Calculated properties

InGaZnO4 (amorphous), In atom (bonded to 5 O; 2.21 Å from the defect) at an O vacancy (charge +2; the missing O was bonded to 3 In; nearest metals In at 2.1 Å, In at 2.2 Å, In at 2.2 Å, Zn at 3.0 Å and In at 3.2 Å) | r2SCAN (remark: not checked against measurements; a learned potential made the glass; without the cell's charged background, about 0.2 eV higher per unit of positive charge; with the core hole its sign may differ) | In 1s binding energy shift in the initial-state approximation, relative to the In mean in the pristine film 0.24 eV | In 1s BE shift (initial state only, same atom, defective minus pristine) -0.01 eV
dissociation of adsorbed NH2 into adsorbed NH and adsorbed H on the Si-terminated (021) surface of C49-TiSi2 (indexed with a < c < b) | optB88-vdW//rev-vdW-DF2 (remark: the same calculation in rev-vdW-DF2 missed its lab check) | activation energy from the adsorbed reactant 1.18 eV
isolated Co⁰–Zn⁰ atom pair, lowest electronic state found, spin-unrestricted | scalar-relativistic ωB97M-V (remark: unlike r2SCAN's) | 2M_S at R = 1.4 Å 1
hydroxylated (-111) surface of monoclinic HfO2 with 2.3 terminal and 2.3 bridging OH groups per nm², Br atom (in Br2Hf; bonded to Hf, and to Hf of the surface; accepting an H bond from O) of the adsorbed product of the step O-H* + O-HfBr3* → (O)2HfBr2* + HBr (earlier: HfBr4 binds at O-H and loses Br as HBr), coverage 0.76 per nm² | HSE06 ΔSCF on r²SCAN+rVV10 geometries (remark: not checked against measurements; the product may have lower forms) | Br 3d5/2 core-electron binding energy shift (ΔCEBE) relative to Br bound to Hf in an isolated HfBr4 molecule -2.42 eV
Al7BN8 (Cm), Ge on B's site, an ordered alloy, in the growth that favours it most, with chemical potentials relative to the elements of 0 eV for Ge and -1.72 eV for B | r²SCAN with HSE06 band edges (remark: the host itself is unstable; the chemical potentials are unsure; not checked against measurements) | E_form at the VBM (q = +1) -4.02 eV | E_form at the VBM (q = -1) 4.00 eV | defect formation energy E^f for a mid-gap Fermi level -1.48 eV
ZnTe (F-43m), slip by 1/6[11-2] on (111), in the glide set, under 2% compressive biaxial strain in the plane | LDA on r²SCAN geometries (remark: not checked against measurements) | γus (normal relaxation only) 776 mJ/m² | generalized stacking fault energy (GSFE) at the end of the slip path, relaxed only normal to the fault plane 19.4 mJ/m²
amorphous In-Ga-Zn oxide (In:Ga:Zn = 5:1:6), Zn atom (bonded to 5 O at 1.95 to 2.13 Å), defect-free, quenched sample 1 | HSE06 on r²SCAN geometries (remark: such values missed their lab check; a learned potential made the glass) | QCC C_Q for Zn-67 14.1 MHz
gas-phase reaction GeH3(SiH3) → GeH2(SiH3) + H | ωB97M(2)//PBE0-D3(BJ) | bond dissociation energy at 298 K (as an enthalpy) 344.9 kJ mol⁻¹
amorphous phase of In-Ga-Zn-O with 1:3:6 cation stoichiometry, O atom (bonded to 1 In and 3 Zn; 3.52 Å from the defect) at an O vacancy (charge +2; the missing O was bonded to 1 In and 2 Zn; nearest metals In at 2.3 Å, Zn at 2.6 Å, Zn at 2.9 Å, Zn at 2.9 Å and Zn at 3.1 Å) | r2SCAN (remark: not checked against measurements; a learned potential made the glass; without the cell's charged background, about 0.2 eV higher per unit of positive charge; with the core hole its sign may differ) | O 1s binding energy shift in the initial-state approximation, relative to the O mean in the pristine film 0.19 eV | O 1s BE shift (initial state only, same atom, defective minus pristine) -0.01 eV
aqueous Si-N acid hydrolysis of Si(OH)3-NHSiF3 (SiN cluster model) with H3O⁺, 3 further explicit waters, etchant at 1 mol/L, associative path | ωB97M-V/SMD//B3LYP-D4 (remark: this method missed its lab check; the change with temperature is unreliable; probably too high, as the hydronium must stay beside the bond; ωB97M-V's Si-N barriers are far below those from measured etch rates) | largest free energy barrier at 80 °C measured from the reactants or any preceding minimum 91.6 kJ mol⁻¹ | log10 of the pseudo-first-order Eyring rate constant per bond in s⁻¹ at 80 °C and 1 mol/L etchant -0.7 | largest free energy barrier at 160 °C measured from the reactants or any preceding minimum 106.9 kJ mol⁻¹ | log10 of the pseudo-first-order Eyring rate constant per bond in s⁻¹ at 160 °C and 1 mol/L etchant 0.1
Zr(NEtMe)4 adsorbed on bare β-Ga2O3(010), coverage 0.49 per nm², intact | r²SCAN+rVV10 (remark: partly dissociated, with a bond stretched by over 18%; the surface is metastable, as it has a lower form; a bond of the surface opens) | sum of the net atomic Bader charges over the adsorbate 0.43 e | vacuum level shift upon adsorption -1.28 eV
boron interstitial in the subsurface region of Mo(110), 1.8 B atoms/nm², most stable site 2.15 to 4.3 Å deep | RPBE on rescaled rev-vdW-DF2 geometries (remark: the same calculation in rev-vdW-DF2 missed its lab check on pure metals) | reaction energy ΔE for BH3(g) → absorbed B + 3/2 H2(g) (ΔE < 0 exothermic) 0.59 eV | energy relative to adsorbed B 1.32 eV
isolated Xe⁰–Bi⁰ atom pair, lowest electronic state found, relative to the separate atoms | scalar-relativistic CCSD(T) (remark: not checked against measurements; lacks spin-orbit coupling, which matters here) | two-body interaction energy at 1.2 Å separation 179.4 eV | two-body interaction energy at 1.3 Å separation 123.3 eV | two-body interaction energy at 1.4 Å separation 86.25 eV | two-body interaction energy at 1.5 Å separation 61.10 eV | two-body interaction energy at 1.6 Å separation 43.63 eV | two-body interaction energy at 1.8 Å separation 22.50 eV
interstitial C solute at the asymmetric Σ75 CSL boundary (3 -4 0)/(2 -11 10) (misorientation angle 52.2°) in CsCl-structure RuAl, site ranked 16 of 125 from the most stable by a learned potential, 0.75 solute atoms per nm² | r²SCAN + Landauer transport (remark: this method missed its lab check on pure metals' clean boundaries) | excess specific resistance relative to the clean boundary 0.171 fΩ m² | specific resistance 1.51 fΩ m² | average probability that an electron coming from the (3 -4 0) grain is reflected 67.2 % | average probability that an electron coming from the (2 -11 10) grain is reflected 67.3 % | area-normalised Landauer conductance, G/A 0.4452 ×10¹⁵ S/m²
α-quartz SiO2(0001) with 9.7 geminal silanols per nm², etch step (*O)SiCl3 + HF(g) → *OH + SiCl3F(g) (HF breaking the last Si-O back bond; once the site has reacted with 1 HCl), 1.44 nm² cell | HSE06-D3(BJ)//r²SCAN+rVV10 | theoretical energy gap Eg of the thin slab with its surface states prior to the reaction 7.47 eV | slab HOMO energy vs. vacuum before the reaction step -8.95 eV | lowest unoccupied orbital energy of the initial slab on the absolute vacuum scale -1.47 eV | theoretical gap between the highest occupied and lowest unoccupied levels of the thin slab at the TS, including surface states 7.00 eV | theoretical thin-slab E_gap incl. surface states after reaction and desorption of any volatile product 7.42 eV | vacuum-aligned highest occupied level of the product slab, free of gaseous products -9.07 eV
reaction [Cu(OH)(H2O)5]⁺ ⇌ [Cu(OH)2(H2O)3] + H2O + H⁺ in aqueous solution | r²SCAN-D4/SMD//B3LYP-D4 with no outer waters and a literature proton hydration energy (remark: the same calculation in ωB97M-V/SMD missed its lab check; the method's mean absolute error on like measurements is 4.0 log units) | −log Ka at 25 °C 8.5
amorphous In-Ga mixed oxide with a molar In-to-Ga ratio of 3:1, metal with a share of the trapped electrons at an O vacancy (charge 0) | r²SCAN ΔSCF (remark: not checked against measurements; a learned potential made the glass; some sites may ionize in a larger cell) | Ga 2p BE shift vs. the defect-free film's Ga mean (average of 9 Ga sites) -0.45 eV | lowest Ga 2p binding energy shift among 9 Ga sites with respect to the Ga average in the defect-free film -0.91 eV | Ga 2p chemical shift with respect to the average Ga 2p binding energy in the defect-free film, highest of 9 sites where that atom is gallium -0.14 eV | Ga 2p binding energy shift scatter (1σ, 9 sites where the selected atom is Ga) 0.24 eV
S segregated to the coincidence interface between Cu(111) and Al-terminated wurtzite AlN(0001), one solute atom per 0.72 nm², matched at 13:9 surface cells, rotated by 13.9°, AlN strained by -2.2% and -2.2% | r2SCAN (remark: this method missed its lab check; an idealized interface, with no sites tried inside the AlN; the conductor would break within itself first; includes a transfer of charge that parted faces wouldn't have) | ΔW_sep per solute atom (Rice-Wang), solute on the AlN fracture surface, negative for embrittlement -3.36 eV | change in work of separation per unit area, solute on the AlN fracture surface -0.75 J/m2
electron-induced loss of a singly charged oxygen cation from gas-phase VO(OH) leaving neutral V(OH) and 2 free electrons | B2GP-PLYP-D3(BJ)//ωB97X-D3(BJ) (remark: not checked against measurements) | thermodynamic energy threshold E_thr at 0 K 20.30 eV
the gas-phase ion-pair formation e⁻ + Cu(NEt2) → Cu⁻ + NEt2⁺ (rearranged) + e⁻ | ωB97M-V//ωB97X-D3(BJ) (remark: not checked against measurements) | thermodynamic energy threshold E_thr at 0 K 5.97 eV
(01-12) GaF3 with one additional GaF3 unit, reaction Ga* + 3 F* + 3 Hacac(g) → Ga(acac)3(g) + 3 HF(g) at the added Ga atom (originally bonded to 6 F), 2.01 nm² cell | HSE06-D3(BJ)//r²SCAN+rVV10 (remark: r2SCAN+rVV10 missed its lab check on which materials etch) | energy of the overall reaction per atom removed 1.33 eV
an adlayer of dmbd on Ru(10-11), 1.59 nm² cell, dmbd: 2,3-dimethylbutadiene | rev-vdW-DF2 (remark: not checked against measurements) | average adsorption energy per adsorbate at a coverage of 0.6 nm⁻² (negative if bound) -2.75 eV | average adsorption energy per adsorbate at a coverage of 1.3 nm⁻² (negative if bound) -2.65 eV | average adsorption energy per adsorbate at a coverage of 1.9 nm⁻² (negative if bound) -2.59 eV | average adsorption energy per adsorbate at a coverage of 2.5 nm⁻² (negative if bound) -2.52 eV | average adsorption energy per adsorbate at a coverage of 3.2 nm⁻² (negative if bound) -1.95 eV | average adsorption energy per adsorbate at a coverage of 3.8 nm⁻² (negative if bound) -1.55 eV
the gas-phase dissociative electron attachment e⁻ + Se(NH2)(NEtMe) → Se(NEtMe) + NH2⁻ | PBE0-D3(BJ)//ωB97X-D3(BJ) (remark: not checked against measurements) | thermodynamic energy threshold E_thr at 0 K 1.59 eV
Pd adatom on a free-standing 1T-PtS2 monolayer containing a single top-layer S vacancy | RPBE on r²SCAN+rVV10 geometries (remark: not checked against measurements) | activation energy for passing through the sheet from above, starting from the landing site 3.57 eV | through-sheet diffusion barrier from below, starting at the landing site 2.26 eV
amorphous phase of In-Ga-Zn-O with 1:1:4 cation stoichiometry, O atom (bonded to 1 Ga and 3 Zn; 3.79 Å from the defect) at interstitial H (charge -1; as a hydroxyl; nearest metals Ga at 2.5 Å, Zn at 2.6 Å, Zn at 2.6 Å, In at 2.6 Å and Zn at 2.7 Å) | r2SCAN (remark: such values missed their lab check; a learned potential made the glass; it may ionize in a larger cell; metals trap two of the electrons, and in HSE06 such forms are almost never as stable as charge +1; the sign means little, as η is near 1) | oxygen-17 quadrupolar coupling C_Q -2.36 MHz | quadrupole asymmetry parameter η 0.94
SiIN(C(CH3)(NCH3))(CH3) adsorbed on Si-terminated NiSi2(111) | rev-vdW-DF2 | Bader net charge Q_ads -0.24 e | ΔΦ upon adsorption (1 adsorbate per 1.15 nm²) -1.20 eV | highest adsorbate normal-mode frequency (harmonic approximation) 3073 cm^-1
amorphous phase of In-Ga-Zn-O with 4:2:3 cation stoichiometry, In atom (bonded to 6 O at 2.11 to 2.34 Å), defect-free, quenched sample 4 | LAK on r²SCAN geometries (remark: such values missed their lab check, which had only other elements; a learned potential made the glass) | ¹¹⁵In NQCC (C_Q) 91 MHz
gas-phase reaction Ni(iPr-fmd)2 → Ni(iPr-fmd) + iPr-fmd, iPr-fmd: N,N'-diisopropylformamidinato | PBE0-D3(BJ) (remark: a ground state's spin is unsure) | shortest Ni-N distance to the leaving ligand in the reactant 1.923 Å | max. Ni-N bond length, leaving ligand in reactant 1.927 Å | Σ(Wiberg-Mayer bond orders) to the leaving ligand 0.82 | sum of Bader atomic charges over the leaving ligand in the reactant -0.48 e | electronic dissociation energy to unrelaxed fragments 399 kJ mol⁻¹
clean (10-10)-oriented GaN surface, neutral S atom on N's site, 1.32 nm² cell | HSE06-D3(BJ)//r²SCAN+rVV10 (remark: r2SCAN+rVV10 missed its lab check; the reference has a trapped carrier, so it depends on that one's depth) | E_seg(6→surface), negative = favourable -2.76 eV | segregation energy from the sixth atomic layer to the second atomic layer, negative if favourable -0.83 eV | E_seg(6→3), negative = favourable -0.76 eV | energy change on moving the atom from the sixth to the fourth layer -0.25 eV
amorphous phase of In-Ga-Zn-O with 2:1:2 cation stoichiometry, Ga atom (bonded to 4 O; 3.31 Å from the defect) at interstitial H (charge -1; as a hydroxyl; nearest metals Zn at 2.6 Å, In at 2.7 Å, In at 2.7 Å, In at 2.8 Å and Zn at 3.0 Å) | HSE06 on r²SCAN geometries (remark: such values missed their lab check; a learned potential made the glass; metals trap two of the electrons, and in HSE06 such forms are almost never as stable as charge +1; includes a lasting rearrangement of the glass) | ⁷¹Ga quadrupolar coupling constant C_Q -17.5 MHz
bare (0001) surface of α-Al2O3, O atom (in C2H7OSi; bonded to H and Si, and to Al of the surface) of reacted SiMe3(OH) (split into C2H7OSi (on Al and O) and CH3 (on Al)), coverage 0.73 per nm² | r²SCAN+rVV10 (remark: other products may be lower) | O-H bond distance 0.97 Å | O-Si bond distance 1.77 Å | oxygen–aluminum bond distance to the surface 1.87 Å | vertical distance above the highest heavy atom of the adsorbate-free surface 2.0 Å
dimerized Si(100)-(2×1) with one terminal Si-Cl bond per dimer atom, etch step (*Ge)(*Si)(*SiCl)SiCl + HCl(g) → (*Si)(*SiCl)SiCl2 + *GeH (HCl breaking the Si-Ge back bond; Ge in place of one of the site's Si neighbours), 1.18 nm² cell | RPBE//r²SCAN+rVV10 (remark: r2SCAN+rVV10 missed its lab check on barriers) | energy barrier from the adsorbed reactants to the transition state 2.23 eV | saddle-point energy relative to the separated-reactant asymptote 2.30 eV | Ea,rev 1.20 eV | overall activation barrier ΔE‡ (largest uphill difference between any state and a subsequent one) 2.30 eV